Simulation summary

r2SCAN+rVV10 run on SrSn2Cl6 (space group P212121) finished: net moment = 0.00 μB per atom
r²SCAN run on Sc2Pt (space group Pnma) finished: net moment = 0.00 μB per atom
r2SCAN+rVV10 run on Sc3RhO6 (space group R-3) finished: net moment = 0.00 μB per atom
r²SCAN run on Cs2Ba2SnSe (space group R-3m) finished: net moment = 0.00 μB per atom
r²SCAN run on Th2CN (space group P4/mmm) finished: net moment = 0.00 μB per atom
r2SCAN+rVV10 run on AcBiTe (space group P21/m) finished: net moment = 0.00 μB per atom
r²SCAN run on NiSi2P3 (space group Cm) finished: net moment = 0.00 μB per atom
r²SCAN run on calcium thiocyanate (Ca(SCN)2) (space group Pm) finished: net moment = 0.00 μB per atom
GGA-PBE run on Zr2Nb3 (space group I4/mmm) finished: net moment = 0.00 μB per atom
HSE06 run on KGaSbH (space group Pmn21) finished: net moment = 0.00 μB per atom
r2SCAN+rVV10 run on MnH3AsO6 (space group P1) finished: net moment = 0.00 μB per atom
r²SCAN run on YbCu2Al2 (space group I4/mmm) finished: net moment = 0.00 μB per atom
r²SCAN run on BiTaBrF7 (space group P1) finished: net moment = 0.00 μB per atom
r²SCAN run on LuYAg2 (space group Fm-3m) finished: net moment = 0.00 μB per atom
r²SCAN run on Li2MgF4 (space group Fd-3m) finished: net moment = 0.00 μB per atom
r²SCAN run on NaAlSe2 (space group I4/mcm) finished: net moment = 0.00 μB per atom
r2SCAN+rVV10 run on Sn2SeBr2 (space group P21/m) finished: net moment = 0.00 μB per atom
LDA run on LaIr2Sn2 (space group I4/mmm) finished: net moment = 0.00 μB per atom
r²SCAN run on Li2Cd2Zn (space group P4/m) finished: net moment = 0.00 μB per atom
r²SCAN run on P5S (space group Imm2) finished: net moment = 0.00 μB per atom
r²SCAN run on PtSbSe (space group P213) finished: net moment = 0.00 μB per atom
r²SCAN run on NbOsB3 (space group Cmcm) finished: net moment = 0.00 μB per atom
r²SCAN run on CsRuHgAs (space group P4/nmm) finished: net moment = 0.00 μB per atom
optB86b-vdW run on NaNbMoO6 (space group Cm) finished: net moment = 0.00 μB per atom